DFT-r2SCAN gives MoNiAl₂ intermetallic in Fm3̄m, cubic (remark: without LO-TO splitting) a top optical phonon of 334 cm-1.
DFT (LDA) predicts that Cs3Ag2AuCl6 in C2/m (remark: doubtful) has a hole mass (harmonic mean over directions) of 2.829 m_e.
DFT-r2SCAN gives PdV intermetallic in Pm3̄m, cubic (remark: without LO-TO splitting) a top optical phonon of 178 cm-1.
HSE06+D3(BJ) predicts that zinc telluride (ZnTe) in P3̄m1, trigonal has a theoretical band gap of 1.75 eV. Experimentally, ZnTe (cubic, F-43m) has a band gap of 2.25 eV (300 K).
DFT-r2SCAN gives Ca₂S₄TeZn₃ in R3m, rhombohedral a hole mass (harmonic mean over directions) of 0.669 m_e.
DFT-PBEsol gives V₂Ru₃In intermetallic in P4/mmm, tetragonal a density of states within about 0.2 eV of the Fermi level of 0.934 states/eV per atom, a shear modulus (Hill average) of 87.41 GPa, a Young's modulus (Hill average) of 231.3 GPa, an elastic constant C11 of 352.5 GPa, an elastic constant C12 of 173.3 GPa and an elastic constant C13 of 174.3 GPa.
DFT-PBEsol gives CsSrBi in P4/nmm a volume of 48.3 Å³/atom.
DFT-r2SCAN gives RuAgGaAl in F-43m an energy of formation of -0.15 eV/atom.
HSEsol gives α-SnS in Pnma (at 4 GPa) a theoretical band gap of 0.81 eV. In experiments on SnS (orthorhombic, Pnma) at ambient pressure, the band gap is 1.1 eV (approximate).
DFT-PBEsol gives the barium lanthanum palladium antimonide BaLaPd₂Sb₂ in P3̄m1, trigonal (remark: without LO-TO splitting) a top optical phonon of 191 cm-1.
DFT-r2SCAN predicts that Ag₂SiTe₄Zn in I4̄2m, tetragonal has a volume of 30.0 Å³/atom.
LDA+SOC predicts that Cu₃Sn intermetallic in P6₃/mmc, hexagonal (+1.5% biaxial strain in the (11-20) plane) (remark: doubtful) has a density of states within about 0.2 eV of the Fermi level of 0.283 states/eV per atom.